{"compound": "Ac4Be3O9", "space_group": "I213", "method": "DFT-HSE06", "calculated energy band gap [eV]": 5.23}
{"compound": "tetragonal Al12C5S8 (101)", "space_group": "I-4, no. 82", "method": "r2SCAN+rVV10", "E_surf [J m⁻²]": 1.65}
{"compound": "Li3Ni3TaO7", "space_group": "R3", "method": "r2SCAN+U+rVV10", "calculated minimum direct energy gap [eV]": 3.86}
{"compound": "tetragonal SrO2", "space_group": "I4/mmm, no. 139", "method": "DFT-r2SCAN", "net magnetization [μ_B/atom]": 0.00}
{"compound": "trigonal Ga2Al4O9", "space_group": "P-3c1, no. 165", "method": "DFT-HSE06", "calculated energy band gap [eV]": 6.62}
{"compound": "KLa3Te4", "space_group": "R-3m", "method": "DFT-r2SCAN", "net magnetization [μ_B/atom]": 0.00}
{"compound": "hexagonal Ta36AuSi17C18", "space_group": "P-6m2, no. 187", "method": "DFT-r2SCAN", "V/N [Å³/atom]": 13.8}
{"compound": "orthorhombic Cd9Te7Se2", "space_group": "Cmc21, no. 36", "method": "r2SCAN+rVV10", "net magnetization [μ_B/atom]": 0.00}
{"compound": "high-pressure cubic PdF2 (110)", "method": "DFT-r2SCAN", "ionisation energy [eV]": 6.04}
{"compound": "trigonal SrPb2TeSe2", "space_group": "P-3m1, no. 164", "method": "DD-r2SCANH with spin-orbit coupling", "E_g^dir − E_g (DD-r2SCANH) [eV]": 0.00}
{"compound": "monoclinic AlIrV2O8", "space_group": "C2/m, no. 12", "method": "r2SCAN+U", "formation energy from the elements [eV atom⁻¹]": -2.23}
{"compound": "monoclinic FeCoSi2", "space_group": "P21, no. 4", "method": "DFT-r2SCAN", "G [GPa]": 144, "modulus of elasticity [GPa]": 357}
{"compound": "monoclinic CrTi2N3", "space_group": "C2/m, no. 12", "method": "DFT-r2SCAN", "maximum local magnetic moment [μB]": 2.17, "net magnetization [T]": 0.00, "unsigned degree of spin polarisation at E_F [%]": 0.00, "magnetic energy difference ΔE = E_other − E_FM (lowest-energy other order) [meV per magnetic atom]": -9}
{"compound": "tetragonal Ag2HgSnS4 (001)", "space_group": "I-42m, no. 121", "method": "DFT-r2SCAN", "E_surf [J m⁻²]": 0.27}
{"compound": "orthorhombic LaCoSi2", "space_group": "Cmcm, no. 63", "method": "DFT-r2SCAN", "V/N [Å³/atom]": 18.0}
{"compound": "hexagonal Pd2Te3Se", "space_group": "P63mc, no. 186", "method": "DFT-r2SCAN", "net magnetization [μ_B/atom]": 0.00}